Simulation summary

Within PBEsol+SOC, MnCo2AuN (space group P4/mmm) (cell parameters taken from MnCo2CuN) is found to have a density of states within about 0.2 eV of the Fermi energy of 0.897 states/eV per atom, a largest atomic spin magnetic moment of 3.046 μ_B and a highest atom-resolved orbital moment mL in absolute value of 0.051 μ_B. Experimentally, unstrained CoSi2 (CaF2 structure, Fm-3m) has a = 5.356 Å (298 K). Experimentally, unstrained CoSi2 (cubic, Fm-3m) has a density of 4.9 g/cm³ (298 K). Within DFT-r2SCAN, fluorite-type cobalt disilicide (space group Fm-3m) ((111) biaxial strain, ε = +2%) is found to have a lattice parameter along the a axis of 5.362 Å, a calculated density of 4.963 g/cm3, an average nearest-neighbor distance ⟨dNN⟩ of 2.300 Å, a distance from cobalt to the closest atom in its first coordination shell of 2.300 Å, a d_max from Co to its first coordination shell of 2.329 Å and a perpendicular strain ε⊥ along the (111) normal of -1.371 %. Within DFT-HSE06, LiZn2ScSe4 (space group I-42m) is found to have a computed Eg^dir of 3.238 eV. Within PET-OMat-S (machine-learned potential), ordered PtSi0.5Ge1.5 (space group P3m1) is found to have an enthalpy of formation of -0.1 eV per atom. Within vdW-DF-C09, SrCaSb (space group I4/mmm) is found to have an atomic volume of 33 Å3/atom. Ca5OSe4 (space group I-4m2) was studied in DFT-PBEsol, where its arithmetic mean of the Voigt and Reuss shear moduli equals 8.84 GPa, its Hill-averaged Young's modulus equals 24.81 GPa, its C11 equals 71.30 GPa, its C12 equals 37.64 GPa and its C13 equals 31.09 GPa. Ga6Se5S (space group P3m1) (at p = 1.5 GPa) was studied in r²SCAN+D3(BJ), where its relative change in volume ΔV/V0 equals -4.382 %. RbIn4I5 (space group I4/m) was studied in DFT-HSE06, where its computed band-gap energy equals 2.4 eV. La2YO3 (space group P-3m1) ((0001) plane strained biaxially by +2.4%, remaining dimensions unchanged) was studied in WC, where its density of states within about 0.2 eV of the Fermi energy equals 0.488 states/eV per atom. Within PET-MAD-S 1.6 (machine-learned potential), Hf4RhPd (space group P4/mmm) is found to have an atomic volume of 19 Å3/atom. Within DFT-PBEsol, rubidium hexachlorostannate (Rb2SnCl6) (space group P-3m1) (remark: doubtful) is found to have a harmonic mean of the directional hole effective masses of 1.646 mₑ. In experiments on B (amorphous), the smallest direct gap is 2.08 eV (298 K, onset of direct absorption, tentative assignment, 0.37 um film, optical absorption). α-B (space group R-3m) (+1.2% biaxial strain in the (0001) plane) was studied in DFT-HSE06, where its computed Eg^dir equals 2.750 eV.